tetragonal MgCu₂WN₄ in I-42m, +1.5% uniaxial strain along [100] / r²SCAN / lattice parameter c: 8.854 Å / density: 6.761 g cm⁻³ / avg. NN distance r_NN: 1.933 Å / smallest first-neighbour distance of nitrogen: 1.880 Å / longest N–neighbour distance in the first coordination sphere: 2.070 Å / mean ε_trans: -0.628 %
ZnInPTe in R3m, on the lattice of ZnInPSe / GGA-PBEsol / avg. NN distance r_NN: 2.379 Å / mean Te-site bond distance (CN = 4): 2.582 Å
D03 Cu₃Sn, at 12 GPa / r²SCAN / length of lattice vector a: 5.931 Å / density: 9.851 g cm⁻³ / avg. NN distance r_NN: 2.568 Å / smallest first-neighbour distance of tin: 2.568 Å / longest Sn–neighbour distance in the first coordination sphere: 2.568 Å / volume strain ε_V: -7.513 %; vs experiment: Cu3Sn (D0_3, Fm-3m) at ambient pressure: a = 6.117 Å; Cu3Sn (phase not stated) at ambient pressure: density = 8.9 g/cm³ (298 K)
monoclinic MoWCoNi₂Si₄ in C2, C2 order with 0% unlike pairs / HSE / mean density of states in a window of roughly ±0.4 eV centred on E_F: 0.321 states/eV per atom
Y6WSe12 in R-3 / PET-OMAD-S (machine-learned potential) / compression modulus: 54 GPa
Li2SrNb2O7 in I4/mmm, +1% biaxial strain in the (001) plane / GGA-PBEsol / strain energy per atom: 2.359 meV/atom / average in-plane stress (tensile positive): 3.321 GPa
monoclinic BaSr₂Mg₃O₆ in C2, +1.5% shear strain between [100] and [010] / GGA-PBEsol / calculated minimum direct band gap: 3.247 eV
In2ZrBr6 in P-31m, at 3 GPa / HSEsol / calculated minimum direct band gap: 1.560 eV
tetragonal W₅As₄ in I4/m / PET-OMAD-S (machine-learned potential) / lowest Γ-point phonon frequency excluding acoustic modes (imaginary reported as negative): 97.28 cm^-1
hexagonal PdCo₃ in P-6m2 / MACE-MPA-0 (machine-learned potential) (remark: without LO-TO splitting) / ω_max(Γ): 245 cm^-1
tetragonal TaTi₅Fe₂ in P-4m2 / vdW-DF-cx / mean density of states in a window of roughly ±0.2 eV centred on E_F: 1.430 states/eV per atom
tetragonal Hf₄ZrBN₄ in I4/m / LDA / mean density of states in a window of roughly ±0.2 eV centred on E_F: 0.252 states/eV per atom
orthorhombic Al₈P₇As in Fmm2 / MS0 (remark: doubtful) / direction-averaged hole mass m_h (harmonic mean): 0.378 m0
cubic LiVRhTl in F-43m / HSE / calculated minimum direct band gap: 0.945 eV / direction-averaged hole mass m_h (harmonic mean): 0.443 m0
tetragonal Ir₄CoAl₅ in P4/mmm / SevenNet-0 (machine-learned potential) / G_H: 31.29 GPa / isotropic Young's modulus in the Voigt–Reuss–Hill (VRH) scheme: 89.05 GPa / elastic stiffness coefficient c11: 229.6 GPa / elastic stiffness coefficient c12: 185.5 GPa / elastic stiffness coefficient c13: 184.8 GPa / elastic stiffness coefficient c33: 191.9 GPa
orthorhombic Ta₃HfO₈ in Cmmm / r²SCAN-L (remark: doubtful: it includes the strain energy of another functional's geometry) / relative energy vs. I4/mmm ordering: -0.131 meV/atom
monoclinic NbCo₄Mo in C2/m / GGA-PBEsol / polycrystalline P-wave velocity: 6.159 km/s / v_t (polycrystal): 3.130 km/s / Debye temperature Θ_D from the average sound velocity: 454.6 K
orthorhombic Mo₂RhNi in Pmmn, +2.25% biaxial strain in the (001) plane, other dimensions held / r²SCAN / avg. NN distance r_NN: 2.656 Å / smallest first-neighbour distance of rhodium: 2.702 Å / longest Rh–neighbour distance in the first coordination sphere: 2.827 Å
tetragonal Al₂Co₅Ni in I4/mmm / r²SCAN (remark: doubtful: it includes the strain energy of another functional's geometry) / E_form: -0.21 eV/atom
Sc2MnCuGa4 in Amm2 / WC / mean density of states in a window of roughly ±0.2 eV centred on E_F: 0.559 states/eV per atom / near-E_F spin polarization: -37.50 % / highest spin moment of any atom: 2.319 μB
Cr3Si-type trimolybdenum silicide / HSE / E_form: -0.34 eV/atom; vs experiment: formation enthalpy = -125.2 kJ/mol, or -0.3244 eV/atom (single crystal, 298 K)
trigonal SrMn₂F₆ in P-31m / GGA-PBEsol / elastic stiffness coefficient c44: 33.84 GPa / highest spin moment of any atom: 4.552 μB / MCA energy (positive for easy-axis anisotropy): 0.001 meV/atom / volumetric magnetocrystalline anisotropy K_mc (positive for easy axis, negative for easy plane): 0.006 MJ/m³ / element-resolved orbital moment for the most magnetic element: 0.001 μB / VRH Poisson's ratio: 0.352
orthorhombic Ti₂Pd₃NiGe₃ in Amm2, -1.5% biaxial strain in the (001) plane / r²SCAN / atomic volume: 14.9 Å³/atom
rhombohedral H₄MnAs₃NS₆ in R3, +0.75% biaxial strain in the (0001) plane / r²SCAN / electron band mass: 1.01 m0